Relaxed structures from a DFT study of interstitial N in Zn4SeS3 (P-43m)

They can include metastable forms and reference structures, such as a clean host or a free molecule. Learned potentials proposed many of the starting structures, and made any amorphous part.

A periodic cell (NS18Se6Zn24, charge -3), relaxed in r2SCAN:
49
Lattice="-5.4591 -5.4591 5.4591 -5.4591 5.4591 5.4591 -5.4591 0 -10.9182" pbc="T T T"
Zn -6.889 1.303 -6.845
S -8.134 -2.803 -5.793
Se -10.867 -0.067 -5.474
S -8.204 2.72 -5.545
Se -10.81 -5.383 -5.395
Se -5.53 -0.124 -5.393
Zn -9.5 1.473 -4.094
Zn -12.235 4.113 -4.059
Zn -4.076 1.275 -4.015
Zn -9.242 -3.872 -3.867
Zn -7.018 -1.639 -3.894
S -11.189 -2.791 -2.762
N -8.145 -2.731 -2.774
S -8.162 0.282 -2.751
S -10.921 2.712 -2.765
S -2.634 -0.029 -2.684
Zn -7.053 -3.863 -1.661
Zn -9.278 -1.644 -1.652
Zn -12.247 1.27 -1.499
Zn -3.928 -1.447 -1.389
Zn -6.822 1.483 -1.416
Zn -9.535 3.99 -1.357
Se -10.793 -0.127 -0.123
Se -5.454 -0.057 -0.044
S -8.123 2.717 0.035
S -8.195 -2.804 0.262
Zn -12.242 -1.472 1.305
Zn -9.433 1.29 1.332
Zn -4.08 1.391 1.333
Zn -6.852 -1.442 1.431
Zn -6.804 4.102 1.35
S -2.766 -0.003 2.646
S -5.44 -2.765 2.696
S -10.854 -2.745 2.713
S -13.615 -0.333 2.707
S -10.573 2.67 2.715
S -5.436 2.74 2.707
S -8.099 -0.014 2.76
Zn -4.021 -1.447 3.953
Zn -9.545 -1.35 4.016
Zn -6.785 -4.085 4.08
Zn -6.793 1.384 4.077
Se -10.972 0.076 5.347
S -8.234 -2.75 5.36
S -8.086 2.717 5.506
Zn -6.928 -1.46 6.801
Zn -9.536 1.381 6.787
S -8.226 -0.032 8.084
Zn -9.521 -1.351 9.512

A periodic cell (NS18Se6Zn24, charge -1), relaxed in r2SCAN with forces of up to 0.16 eV/Å left:
49
Lattice="-5.4591 -5.4591 5.4591 -5.4591 5.4591 5.4591 -5.4591 0 -10.9182" pbc="T T T"
Zn -6.78 1.373 -6.959
S -8.155 -2.556 -5.566
S -8.16 2.601 -5.565
Se -5.341 0.019 -5.536
Se -10.803 -5.344 -5.377
Zn -6.79 -1.315 -4.112
Zn -9.505 1.386 -4.079
Zn -12.202 4.073 -4.078
Zn -9.42 -3.712 -3.984
N -8.175 -4.48 -2.772
S -5.365 -2.574 -2.741
S -10.997 -2.547 -2.727
S -8.163 0.02 -2.73
S -2.61 0.036 -2.724
S -10.99 2.592 -2.73
S -5.345 2.624 -2.735
Zn -6.928 -3.861 -1.513
Zn -9.547 -1.315 -1.357
Zn -3.976 -1.312 -1.397
Zn -12.429 1.366 -1.388
Zn -6.832 1.405 -1.396
Zn -14.962 -1.373 -1.329
Zn -9.548 3.829 -1.323
S -8.172 -2.593 0.047
Se -5.419 0.032 0.016
Se -10.989 0.027 0.055
S -8.152 2.635 0.092
Zn -12.207 -1.627 1.331
Zn -9.384 -4.076 1.36
Zn -6.852 -1.319 1.436
Zn -4.023 1.46 1.381
Zn -6.813 4.081 1.361
Zn -9.559 1.393 1.468
S -13.861 -0.665 2.482
S -2.675 0.029 2.632
S -5.442 -2.684 2.7
S -5.423 2.778 2.729
S -8.193 0.035 2.777
Zn -4.037 -1.307 3.962
Zn -6.849 1.464 4.045
Zn -6.762 -4.03 4.1
Zn -9.545 -1.383 4.055
Se -11.003 0.065 5.339
S -8.173 -2.683 5.434
Se -5.459 0.03 5.405
S -8.152 2.776 5.457
Zn -6.911 -1.294 6.83
Zn -9.576 1.431 6.77
S -8.29 0.033 8.152

A periodic cell (NS18Se6Zn24, charge +1, atomic moments summing to 1.4 μB), relaxed in r2SCAN with forces of up to 0.28 eV/Å left:
49
Lattice="-5.4591 -5.4591 5.4591 -5.4591 5.4591 5.4591 -5.4591 0 -10.9182" pbc="T T T"
Zn -6.853 1.119 -6.858
Zn -9.541 -1.478 -6.831
S -8.095 2.666 -5.549
S -8.257 -2.795 -5.379
Se -5.416 -0.109 -5.413
Zn -9.503 -4.335 -4.065
Zn -9.481 1.432 -4.092
Zn -6.876 -1.466 -4.034
N -10.911 -3.612 -2.737
S -10.918 -2.036 -2.721
S -2.721 -0.031 -2.733
S -8.112 0.069 -2.748
S -10.9 2.699 -2.732
Zn -4.052 -1.416 -1.4
Zn -12.335 1.434 -1.389
Zn -6.782 1.432 -1.376
Zn -9.483 3.983 -1.383
Zn -9.235 -1.111 -1.142
S -8.164 -2.772 -0.009
Se -5.444 -0.032 0.001
Se -10.927 0.065 0.049
S -8.161 2.684 0.024
Zn -9.502 -4.098 1.404
Zn -12.267 -1.473 1.357
Zn -6.842 -1.418 1.406
Zn -4.061 1.35 1.414
Zn -6.848 4.048 1.392
Zn -9.492 1.417 1.461
S -5.491 -2.751 2.746
S -10.87 -2.749 2.709
S -13.587 -0.117 2.742
S -2.763 -0.119 2.704
S -8.174 -0.03 2.731
S -5.44 2.712 2.695
S -10.921 2.712 2.755
Zn -9.512 -1.418 4.048
Zn -12.291 1.346 4.039
Zn -6.861 1.417 4.004
Zn -4.032 3.991 4.032
Zn -6.859 -4.105 4.052
Se -5.429 0.048 5.402
S -8.197 2.688 5.434
Se -5.481 5.351 5.41
S -8.192 -2.773 5.459
Se -10.905 -0.032 5.456
Zn -7.128 -1.115 6.6
Zn -9.576 1.432 6.836
Zn -6.862 3.979 6.839
S -8.253 0.063 8.204

A periodic cell (NS18Se6Zn24, charge +3), relaxed in r2SCAN with forces of up to 0.42 eV/Å left:
49
Lattice="-5.4591 -5.4591 5.4591 -5.4591 5.4591 5.4591 -5.4591 0 -10.9182" pbc="T T T"
Zn -9.459 -1.48 -6.866
Zn -6.962 1.185 -6.773
Se -5.415 -0.04 -5.473
S -8.181 2.68 -5.497
S -8.166 -2.776 -5.423
Se -10.888 -0.091 -5.426
Zn -9.406 -4.254 -4.143
Zn -6.781 -1.474 -4.061
Zn -9.513 1.431 -4.051
Zn -4.051 1.319 -4.009
N -10.893 -3.035 -2.774
S -10.918 -1.552 -2.763
S -8.178 -0.062 -2.757
S -5.501 2.654 -2.79
S -13.633 -0.063 -2.701
S -2.711 -0.078 -2.731
S -10.902 2.706 -2.731
Zn -4.033 -1.463 -1.411
Zn -12.287 1.433 -1.409
Zn -6.798 1.393 -1.362
Zn -9.491 4.005 -1.39
Zn -8.915 -1.055 -0.844
Se -10.936 -0.073 -0.017
Se -5.464 -0.096 -0.016
S -8.186 2.659 -0.011
S -8.069 -2.864 0.111
Zn -12.354 -1.476 1.409
Zn -4.116 1.328 1.389
Zn -9.463 1.376 1.434
Zn -6.869 3.982 1.403
Zn -6.764 -1.464 1.488
S -8.175 -0.077 2.735
S -2.737 -0.052 2.688
S -10.891 2.654 2.724
S -5.46 2.653 2.739
S -5.402 -2.799 2.782
S -13.619 -0.044 2.76
Zn -6.841 -4.139 4.015
Zn -9.604 -1.465 3.96
Zn -6.898 1.382 4.029
Zn -12.24 1.325 4.065
Zn -4.106 3.984 4.065
S -8.298 -2.861 5.339
Se -10.89 -0.1 5.479
S -8.173 2.671 5.464
Se -5.474 5.414 5.464
Zn -7.475 -1.051 6.294
Zn -9.564 1.407 6.808
Zn -6.851 4.001 6.844

A periodic cell (NS18Se6Zn24, charge -2, atomic moments summing to 0.7 μB), relaxed in r2SCAN:
49
Lattice="-5.4591 -5.4591 5.4591 -5.4591 5.4591 5.4591 -5.4591 0 -10.9182" pbc="T T T"
Zn -6.801 1.317 -6.872
S -8.122 -2.798 -5.788
S -8.149 2.718 -5.577
Se -10.845 -0.044 -5.5
Se -5.506 -0.113 -5.399
Zn -9.485 1.488 -4.138
Zn -12.251 4.099 -4.107
Zn -7.076 -1.562 -3.954
Zn -4.078 1.28 -3.985
Zn -9.202 -3.945 -3.949
S -10.997 -2.784 -2.779
N -8.154 -2.729 -2.762
S -8.161 0.279 -2.762
S -10.918 2.715 -2.798
S -2.674 -0.053 -2.665
Zn -7.115 -3.95 -1.572
Zn -9.236 -1.563 -1.569
Zn -12.235 1.271 -1.527
Zn -4.026 -1.452 -1.387
Zn -6.835 1.485 -1.384
Zn -9.548 3.976 -1.368
Se -10.811 -0.12 -0.119
Se -16.255 0.045 0.033
Se -5.474 -0.043 -0.019
S -8.174 2.708 0.059
S -8.192 -2.798 0.266
Zn -12.225 -1.489 1.313
Zn -4.066 1.39 1.339
Zn -9.52 1.308 1.36
Zn -6.83 4.084 1.373
Zn -6.855 -1.421 1.464
S -2.715 0.013 2.645
S -5.437 -2.768 2.702
S -10.853 -2.743 2.747
S -13.621 -0.323 2.696
S -10.776 2.675 2.724
S -5.433 2.733 2.7
S -8.143 0.017 2.761
Zn -4.01 -1.427 3.937
Zn -6.792 -4.097 4.081
Zn -9.531 -1.349 4.056
Zn -6.801 1.397 4.07
S -8.199 -2.747 5.39
Se -10.986 0.052 5.38
S -8.133 2.713 5.473
Zn -6.832 -1.462 6.785
Zn -9.531 1.363 6.797
S -8.18 -0.059 8.067
Zn -9.497 -1.37 9.485

A periodic cell (NS18Se6Zn24, atomic moments summing to 0.7 μB), relaxed in r2SCAN with forces of up to 0.14 eV/Å left:
49
Lattice="-5.4591 -5.4591 5.4591 -5.4591 5.4591 5.4591 -5.4591 0 -10.9182" pbc="T T T"
Zn -6.799 1.37 -6.951
S -8.133 -2.576 -5.552
Se -5.35 0.031 -5.525
S -8.153 2.632 -5.545
Se -10.824 -5.331 -5.398
Zn -6.798 -1.297 -4.103
Zn -9.506 1.384 -4.087
Zn -12.224 4.1 -4.081
Zn -9.463 -3.702 -4.043
N -8.194 -4.528 -2.772
S -5.397 -2.605 -2.754
S -10.976 -2.569 -2.716
S -8.161 0.038 -2.733
S -2.635 0.026 -2.724
S -10.963 2.63 -2.733
S -5.352 2.65 -2.718
Zn -6.898 -3.867 -1.473
Zn -9.535 -1.299 -1.374
Zn -3.993 -1.328 -1.396
Zn -12.404 1.37 -1.414
Zn -6.819 1.394 -1.389
Zn -14.963 -1.354 -1.344
Zn -9.585 3.797 -1.253
S -8.193 -2.619 0.023
Se -5.414 0.025 0.018
Se -10.97 0.042 0.052
S -8.134 2.651 0.085
Zn -12.141 -1.653 1.291
Zn -9.399 -4.075 1.383
Zn -6.84 -1.342 1.415
Zn -4.03 1.461 1.39
Zn -6.801 4.094 1.383
Zn -9.525 1.394 1.474
S -13.927 -0.681 2.42
S -5.445 -2.693 2.702
S -2.691 0.026 2.654
S -5.418 2.785 2.734
S -8.171 0.025 2.763
Zn -4.052 -1.32 3.977
Zn -6.842 1.465 4.042
Zn -6.798 -4.02 4.085
Zn -9.52 -1.362 4.065
S -8.179 -2.68 5.443
Se -5.459 0.029 5.413
Se -10.99 0.066 5.353
S -8.146 2.782 5.453
Zn -6.904 -1.303 6.828
Zn -9.556 1.446 6.778
S -8.27 0.035 8.149

A periodic cell (NS18Se6Zn24, charge +2, atomic moments summing to 0.7 μB), relaxed in r2SCAN with forces of up to 0.42 eV/Å left:
49
Lattice="-5.4591 -5.4591 5.4591 -5.4591 5.4591 5.4591 -5.4591 0 -10.9182" pbc="T T T"
Zn -6.881 1.175 -6.884
Zn -9.511 -1.507 -6.82
Se -5.385 -0.053 -5.488
S -8.141 2.66 -5.544
S -8.213 -2.803 -5.375
Se -10.896 -0.06 -5.414
Zn -6.806 -1.447 -4.095
Zn -9.49 1.43 -4.059
Zn -9.478 -4.292 -4.038
S -8.043 0.075 -2.787
N -10.906 -3.397 -2.736
S -10.91 -1.864 -2.736
S -2.72 -0.042 -2.733
S -10.907 2.695 -2.727
Zn -4.04 -1.449 -1.423
Zn -12.333 1.423 -1.406
Zn -6.733 1.43 -1.37
Zn -9.467 3.984 -1.407
Zn -9.007 -1.066 -1.098
Se -10.916 -0.051 -0.055
S -8.108 -2.794 0.014
Se -5.433 -0.07 0
S -8.156 2.667 -0.003
Zn -9.491 -4.103 1.405
Zn -12.293 -1.502 1.353
Zn -6.819 -1.42 1.444
Zn -4.091 1.341 1.427
Zn -9.473 1.377 1.407
Zn -6.864 4.012 1.414
S -10.877 -2.758 2.681
S -13.569 -0.106 2.732
S -2.779 -0.106 2.722
S -8.18 -0.038 2.733
S -10.897 2.677 2.694
S -5.487 -2.751 2.777
S -5.462 2.676 2.754
Zn -9.549 -1.426 4.014
Zn -12.259 1.341 4.032
Zn -6.865 -4.112 4.054
Zn -6.882 1.379 4.051
Zn -4.087 4.007 4.081
S -8.25 -2.797 5.435
Se -10.914 -0.065 5.464
S -8.203 2.67 5.454
Se -5.509 5.39 5.483
Zn -7.351 -1.068 6.542
Zn -9.623 1.442 6.831
Zn -6.889 3.973 6.865
S -8.315 0.071 8.23

A periodic cell (NS18Se6Zn24, charge +2, atomic moments summing to 0.7 μB), relaxed in r2SCAN with forces of up to 0.42 eV/Å left:
49
Lattice="-5.4591 -5.4591 5.4591 -5.4591 5.4591 5.4591 -5.4591 0 -10.9182" pbc="T T T"
Zn -6.825 1.399 -6.921
Se -5.458 0.017 -5.461
S -8.121 2.759 -5.476
S -8.261 -2.684 -5.429
Se -10.971 5.367 -5.355
Zn -9.125 1.032 -4.408
Zn -9.576 -4.068 -4.058
Zn -6.769 -1.495 -4.077
S -10.915 -2.703 -2.734
S -8.077 -0.067 -2.729
S -2.733 0.018 -2.716
N -11.683 2.737 -2.691
S -10.165 2.583 -2.554
Zn -6.8 -3.968 -1.38
Zn -9.523 -1.391 -1.396
Zn -4.058 -1.356 -1.384
Zn -12.606 1.345 -1.373
Zn -6.76 1.407 -1.423
Zn -9.097 4.465 -1.1
Se -10.931 0.093 -0.099
S -8.197 -2.712 -0.008
Se -5.467 -0.01 0.025
S -8.122 2.719 -0.004
Zn -9.497 -4.024 1.418
Zn -6.88 -1.401 1.417
Zn -1.632 -1.378 1.434
Zn -12.219 -1.349 1.371
Zn -9.505 1.382 1.391
Zn -4.101 1.425 1.39
Zn -6.82 4.113 1.466
S -10.892 -2.693 2.711
S -8.195 0.009 2.73
S -13.546 0.102 2.672
S -10.844 2.727 2.727
S -5.496 2.72 2.749
S -5.508 -2.751 2.757
S -2.821 0.043 2.794
Zn -6.866 -4.088 4.122
Zn -9.498 -1.385 4.068
Zn -4.158 -1.402 4.061
Zn -6.912 1.43 4.055
Zn -4.138 4.024 4.098
Se -10.946 -0.01 5.437
S -8.204 -2.73 5.474
Se -5.526 0.021 5.488
S -8.266 2.693 5.48
Zn -6.9 -1.418 6.885
Zn -9.608 1.381 6.872
S -8.3 -0.058 8.177

A periodic cell (NS18Se6Zn24, charge +1, atomic moments summing to 1.4 μB), relaxed in r2SCAN with forces of up to 0.36 eV/Å left:
49
Lattice="-5.4591 -5.4591 5.4591 -5.4591 5.4591 5.4591 -5.4591 0 -10.9182" pbc="T T T"
Se -5.497 0.048 -10.82
Zn -6.897 -1.397 -9.453
S -8.196 -0.045 -8.055
Zn -6.867 1.381 -6.758
Zn -9.559 4.095 -6.753
Zn -9.548 -1.425 -6.738
S -8.194 -2.713 -5.364
Se -5.452 -0.015 -5.403
S -8.253 2.709 -5.424
Zn -9.519 -4.017 -3.972
Zn -6.857 -1.377 -3.982
Zn -9.573 1.37 -4.019
Zn -12.316 -1.37 -3.744
S -2.724 -0.034 -2.793
S -5.514 2.726 -2.805
S -5.447 -2.702 -2.672
S -8.196 0.02 -2.686
S -10.938 2.738 -2.699
S -10.891 -2.743 -2.58
S -13.702 0.065 -2.606
Zn -6.854 -4.044 -1.372
Zn -4.048 -1.361 -1.367
Zn -6.848 1.407 -1.385
Zn -9.538 4.076 -1.386
Zn -9.497 -1.352 -1.322
Zn -12.322 1.458 -1.32
S -8.142 -2.691 0.029
Se -10.943 0.021 0.045
Se -5.353 0.119 0.042
S -8.19 2.735 -0.026
Zn -9.494 -4.03 1.368
Zn -12.402 -1.378 1.379
Zn -6.8 -1.327 1.357
Zn -9.548 1.481 1.381
Zn -6.855 3.999 1.368
Zn -4.079 1.4 1.695
S -5.393 -2.688 2.677
S -8.156 0.091 2.664
S -13.654 0.017 2.772
S -5.515 2.773 2.844
Zn -9.765 -1.131 3.738
Zn -6.6 -4.287 3.784
Zn -6.878 1.389 4.143
S -8.173 -2.688 4.802
Se -10.899 -0.007 5.488
S -8.184 2.764 5.48
Se -5.565 -0.078 5.558
N -8.198 -2.72 6.374
Zn -9.458 1.406 6.841

A periodic cell (NS18Se6Zn24, charge +2, atomic moments summing to 0.7 μB), relaxed in r2SCAN with forces of up to 0.46 eV/Å left:
49
Lattice="-5.4591 -5.4591 5.4591 -5.4591 5.4591 5.4591 -5.4591 0 -10.9182" pbc="T T T"
Zn -6.769 1.385 -6.878
Se -5.346 -0.075 -5.579
S -8.191 -2.706 -5.459
S -8.068 2.758 -5.481
Se -10.873 0.081 -5.354
Zn -12.29 -1.406 -4.068
Zn -6.706 -1.435 -4.121
Zn -9.217 1.337 -4.08
Zn -9.511 -4.054 -4.008
N -10.072 2.72 -2.753
S -10.876 -2.701 -2.732
S -8.023 -0.074 -2.749
S -2.677 -0.005 -2.742
S -11.607 2.747 -2.724
Zn -4.04 -1.377 -1.455
Zn -6.764 -4.025 -1.411
Zn -9.411 -1.429 -1.442
Zn -6.724 1.358 -1.436
Zn -9.198 4.101 -1.438
Zn -12.645 1.02 -1.1
Se -10.797 0.011 -0.056
S -8.122 -2.743 -0.025
Se -16.328 0.006 0.004
Se -5.383 -0.027 0.013
S -8.065 2.675 -0.041
Zn -1.762 -1.007 1.112
Zn -9.446 -4.1 1.338
Zn -12.164 -1.399 1.382
Zn -6.835 -1.394 1.387
Zn -9.413 1.405 1.39
Zn -4.094 1.495 1.368
Zn -6.82 4.087 1.374
S -13.502 0.054 2.643
S -10.826 -2.765 2.687
S -5.439 -2.7 2.744
S -8.135 -0.003 2.733
S -10.82 2.709 2.689
S -5.5 2.723 2.734
S -2.811 0.104 2.774
Zn -6.838 -4.039 4.035
Zn -9.476 -1.403 4.035
Zn -4.116 -1.354 4.095
Zn -6.832 1.379 4.077
Zn -4.102 3.944 4.083
S -8.147 -2.721 5.447
Se -10.871 -0.004 5.433
S -8.201 2.709 5.48
Zn -9.557 1.394 6.894
S -8.264 -0.099 8.185

A periodic cell (NS18Se6Zn24, charge -1), relaxed in r2SCAN with forces of up to 0.33 eV/Å left:
49
Lattice="-5.4591 -5.4591 5.4591 -5.4591 5.4591 5.4591 -5.4591 0 -10.9182" pbc="T T T"
Zn -6.786 1.337 -6.867
S -8.153 -2.74 -5.568
Se -5.343 -0.122 -5.61
S -8.085 2.704 -5.456
Zn -6.761 -1.465 -4.172
Zn -9.488 -4.002 -4.128
Zn -4.038 1.295 -4.121
Zn -9.475 1.353 -4.112
Zn -12.293 -1.407 -4.049
S -8.141 -0.109 -2.892
S -10.998 2.691 -2.948
S -10.886 -2.731 -2.741
S -13.626 -0.007 -2.745
S -5.571 -2.753 -2.616
S -2.73 0.065 -2.616
Zn -9.431 3.944 -1.749
Zn -6.961 1.458 -1.571
Zn -12.246 1.406 -1.472
Zn -9.452 -1.379 -1.448
Zn -4.168 -1.337 -1.391
Zn -6.925 -4.124 -1.35
Zn -14.877 -1.404 -1.343
N -8.346 2.582 -0.975
S -8.2 -2.743 0.005
Se -10.823 0.053 -0.047
Se -5.568 0.102 -0.014
S -8.422 2.957 0.664
Zn -12.195 -1.374 1.355
Zn -6.865 -1.394 1.377
Zn -4.096 1.38 1.421
Zn -9.571 1.31 1.641
Zn -6.75 4.089 1.621
S -10.836 -2.773 2.636
S -13.595 0.061 2.582
S -5.454 -2.746 2.684
S -2.713 -0.011 2.683
S -8.181 -0.109 2.827
S -5.369 2.707 2.86
Zn -4.045 -1.411 3.99
Zn -6.849 -4.007 4.098
Zn -9.536 -1.511 4.087
Zn -6.873 1.379 4.071
Se -5.444 -0.053 5.421
S -8.267 2.725 5.393
S -8.19 -2.751 5.528
Se -10.944 -0.088 5.475
Zn -6.916 4.06 6.739
Zn -9.528 1.354 6.821
Se -10.89 0.009 10.892

A periodic cell (NS36Se12Zn48, charge -3), relaxed in r2SCAN:
97
Lattice="5.4591 10.9182 5.4591 5.4591 5.4591 -10.9182 -5.4591 10.9182 -5.4591" pbc="T T T"
Zn 1.627 20.227 -12.536
Zn 1.381 14.873 -12.32
S 2.743 13.613 -10.891
Se 0.013 16.368 -10.931
S 2.706 19.081 -10.613
Zn 4.058 15.045 -9.563
Zn 3.992 9.517 -9.535
Zn 1.418 12.315 -9.511
Zn -1.375 15.003 -9.516
Zn 4.054 20.438 -9.451
Zn 1.377 17.734 -9.412
S 0.04 8.19 -8.202
S 5.167 8.166 -8.184
S 2.717 10.943 -8.184
S 0.038 13.654 -8.228
S 5.423 13.704 -8.22
S 5.487 19.086 -8.174
S 2.702 21.858 -8.153
S 5.402 24.512 -8.193
S 2.704 16.313 -8.128
Zn -1.375 12.285 -6.966
Zn 4.152 12.272 -6.871
Zn 6.865 14.949 -6.873
Zn 4.058 17.748 -6.886
Zn 1.384 20.411 -6.872
Zn 6.862 20.429 -6.889
Zn 3.977 6.835 -6.828
Zn 1.415 9.545 -6.843
Zn 1.358 14.956 -6.777
Zn 4.023 23.224 -6.836
S -2.718 13.617 -5.763
Se 5.571 10.816 -5.56
Se 0.005 5.456 -5.457
Se -0.003 10.914 -5.461
S 2.799 13.606 -5.512
Se 5.465 16.366 -5.464
S 2.716 19.064 -5.482
S 8.166 19.092 -5.507
Se 5.469 21.826 -5.467
S 2.724 2.736 -5.433
S 2.704 8.199 -5.425
Se -5.353 10.999 -5.362
S 8.196 13.702 -5.406
Se -0.097 16.274 -5.353
Zn -1.388 9.427 -4.078
Zn 4.154 9.501 -4.099
Zn 1.516 12.273 -4.085
Zn 6.842 12.274 -4.116
Zn 4.05 14.952 -4.079
Zn 9.56 15.04 -4.061
Zn 1.349 17.727 -4.076
Zn 6.884 17.762 -4.071
Zn 4.072 20.381 -4.103
Zn 1.417 6.862 -4.047
Zn -3.822 12.544 -3.828
Zn -1.596 14.765 -3.847
S 2.744 5.484 -2.755
S 2.801 10.853 -2.752
S 2.774 16.396 -2.753
S 2.75 21.778 -2.796
S -2.73 5.482 -2.735
S 5.413 8.144 -2.664
S 0.031 8.153 -2.719
S -2.733 10.62 -2.734
S 0.321 13.621 -2.749
S 5.445 13.611 -2.745
N -2.71 13.672 -2.729
S 8.142 16.332 -2.709
S 0.053 19.16 -2.733
Zn -1.613 12.543 -1.62
Zn 1.403 4.058 -1.478
Zn -1.37 6.852 -1.373
Zn 1.36 9.585 -1.402
Zn 4.038 12.296 -1.404
Zn 6.829 14.934 -1.401
Zn 1.48 14.975 -1.395
Zn 4.089 17.772 -1.439
Zn -1.377 17.883 -1.381
Zn 1.401 20.491 -1.367
Zn 4.05 6.809 -1.316
Se -0.098 11.011 -0.1
S 2.734 19.059 -0.056
Se 0.02 5.434 0.006
S 2.704 8.242 -0.043
Se 5.463 10.913 -0.001
S 2.76 13.632 0.036
Se -0.018 16.354 -0.018
Zn 1.384 6.943 1.38
Zn 4.048 9.496 1.393
Zn 1.365 12.266 1.358
Zn 6.86 12.309 1.415
Zn 4.05 14.982 1.408
Zn 1.369 17.77 1.362
S 2.737 5.78 2.733
S 2.734 10.909 2.728
S 5.424 13.633 2.704
Zn 4.11 12.262 4.103

A periodic cell (NS36Se12Zn48, charge -1), relaxed in r2SCAN:
97
Lattice="5.4591 10.9182 5.4591 5.4591 5.4591 -10.9182 -5.4591 10.9182 -5.4591" pbc="T T T"
S 2.493 15.682 -13.882
Zn 4.044 23.226 -12.331
Zn 1.343 14.731 -12.223
Se 0.044 16.349 -10.962
Se 5.455 10.895 -10.92
S 2.712 19.189 -10.856
S 2.737 13.526 -10.822
Zn -1.36 14.956 -9.55
Zn 4.055 14.981 -9.552
Zn 1.407 17.777 -9.552
Zn 3.993 9.554 -9.527
Zn 1.357 12.255 -9.459
Zn 4.055 20.466 -9.486
S 5.358 8.302 -8.164
S -0.019 13.623 -8.171
S 5.458 13.651 -8.208
S 2.719 16.369 -8.203
S 5.451 19.089 -8.202
S 2.675 21.815 -8.171
S 8.184 21.818 -8.192
S 5.364 24.428 -8.188
S 2.692 10.902 -8.14
Zn 4.084 6.837 -6.895
Zn 4.048 12.327 -6.878
Zn 1.382 14.976 -6.869
Zn 6.86 14.974 -6.878
Zn 4.048 17.762 -6.874
Zn 1.366 20.406 -6.856
Zn 6.847 20.414 -6.874
Zn 1.373 9.505 -6.812
Zn 6.834 9.53 -6.831
Zn -1.439 12.295 -6.833
Zn 3.996 23.167 -6.832
S -2.712 13.76 -5.566
S 2.749 8.164 -5.475
S 2.711 13.638 -5.478
S 8.2 13.664 -5.467
Se 0.008 16.416 -5.478
Se 5.461 16.372 -5.469
S 2.728 19.097 -5.466
S 8.184 19.098 -5.475
Se 5.444 21.796 -5.451
Se -0.05 10.89 -5.412
Se -5.379 10.998 -5.382
Se 5.44 10.956 -5.447
S 2.717 24.544 -5.446
Zn 1.459 6.794 -4.102
Zn -1.314 9.265 -4.118
Zn 4.048 9.518 -4.074
Zn 1.363 12.321 -4.054
Zn 6.872 12.33 -4.062
Zn 4.063 14.947 -4.093
Zn -1.379 14.985 -4.09
Zn 9.584 14.982 -4.07
Zn 6.877 17.764 -4.066
Zn -3.993 12.607 -3.993
Zn 1.397 17.789 -4.049
Zn 4.046 20.408 -4.046
S 2.779 5.441 -2.769
N -2.748 11.863 -2.766
S 2.747 16.356 -2.785
S 0.095 8.066 -2.724
S 5.441 8.177 -2.749
S 2.71 10.91 -2.741
S 5.454 13.638 -2.732
S 0.063 13.736 -2.748
S -2.734 16.361 -2.736
S 8.197 16.353 -2.745
S -0.008 19.117 -2.718
S 5.478 19.09 -2.738
S 2.715 21.812 -2.724
Zn 1.386 4.1 -1.468
Zn -1.497 12.465 -1.501
Zn 4.089 17.709 -1.467
Zn -1.397 6.831 -1.398
Zn 4.039 6.869 -1.412
Zn 1.366 9.521 -1.403
Zn 4.044 12.304 -1.415
Zn 1.434 15.008 -1.404
Zn 6.874 14.952 -1.416
Zn 1.389 20.441 -1.339
Se -0.106 10.949 -0.106
S 2.727 18.968 -0.101
S 2.713 8.193 0.002
Se 5.446 10.914 -0.004
S 2.72 13.631 -0.008
Se 5.466 16.337 -0.017
Se -0.017 16.361 -0.018
Zn 1.341 12.274 1.339
Zn 1.396 6.84 1.398
Zn 4.044 9.514 1.4
Zn 6.848 12.299 1.413
Zn 4.046 14.957 1.39
Zn 1.384 17.743 1.383
S 2.715 10.928 2.713
S 5.444 13.639 2.722
Zn 4.093 12.278 4.09
